{"formula": "monoclinic Mo4Se7S", "sg": "Cm, monoclinic", "case": "using the Zr4Se7S cell parameters", "xc": "r²SCAN+rVV10", "density of states within about 0.4 eV of the Fermi energy [states/eV per atom]": 0.686, "electron spin polarization in an energy window around EF [%]": 0.09, "largest on-site spin moment [μB]": 1.115}
{"formula": "tetragonal Mn8B3C", "sg": "P422, tetragonal", "xc": "DFT (PBEsol)", "density of states within about 0.4 eV of the Fermi energy [states/eV per atom]": 1.040, "GH [GPa]": 167.6, "Young's modulus E in the Hill approximation [GPa]": 434.4, "ω_max(Γ) of the simulation cell [cm^-1]": 638.4, "Poisson's ratio (Hill)": 0.296, "speed of sound (longitudinal, polycrystalline) [km/s]": 8.519}
{"formula": "tetragonal Li2HfIn3", "sg": "P4/mmm, tetragonal", "xc": "HISS", "density of states within about 0.4 eV of the Fermi energy [states/eV per atom]": 0.307}
{"formula": "monoclinic Cd3HgSn4S4", "sg": "Cm, monoclinic", "case": "uniaxially strained by +1% along [001]", "xc": "DFT (PBEsol)", "density of states within about 0.4 eV of the Fermi energy [states/eV per atom]": 0.234, "E_strain [meV/atom]": 0.295, "uniaxial stress (tension positive) [GPa]": 0.339}
{"formula": "YMnIrGe2", "sg": "F222", "xc": "r2SCAN meta-GGA", "density of states within about 0.4 eV of the Fermi energy [states/eV per atom]": 0.411, "electron spin polarization in an energy window around EF [%]": 47.77, "ω_max(Γ) of the simulation cell [cm^-1]": 281.1, "largest on-site spin moment [μB]": 3.573}
{"formula": "hexagonal TiSe", "sg": "P63/mmc, hexagonal", "xc": "HISS", "density of states within about 0.4 eV of the Fermi energy [states/eV per atom]": 0.373}
{"formula": "IrRuO4", "sg": "Cmmm", "case": "1 + 1 superlattice", "xc": "WC", "density of states within about 0.4 eV of the Fermi energy [states/eV per atom]": 0.509}
{"formula": "monoclinic IrRhPt10", "sg": "C2/m, monoclinic", "xc": "DFT (PBEsol)", "density of states within about 0.4 eV of the Fermi energy [states/eV per atom]": 1.486}
{"formula": "triclinic Cr8AlIn", "sg": "P-1, triclinic", "xc": "r2SCAN meta-GGA", "remark": "not the ground state; doubtful", "density of states within about 0.4 eV of the Fermi energy [states/eV per atom]": 0.650, "ω_max(Γ) of the simulation cell [cm^-1]": 373.5, "ΔH_mix relative to Cr4Al (I4/m) and Cr4In (I4/m) [meV/atom]": 15.51}
{"formula": "monoclinic Zr5TaAl3C3", "sg": "Cm, monoclinic", "xc": "rev-vdW-DF2", "density of states within about 0.4 eV of the Fermi energy [states/eV per atom]": 0.455}
{"formula": "orthorhombic MnFe2Al3", "sg": "Cmmm, orthorhombic", "xc": "DFT-LDA", "density of states within about 0.4 eV of the Fermi energy [states/eV per atom]": 0.835, "largest on-site spin moment [μB]": 2.328}
{"formula": "hexagonal Si3Sb4", "sg": "P63/m, hexagonal", "xc": "BEEF-vdW", "remark": "doubtful", "density of states within about 0.4 eV of the Fermi energy [states/eV per atom]": 0.337}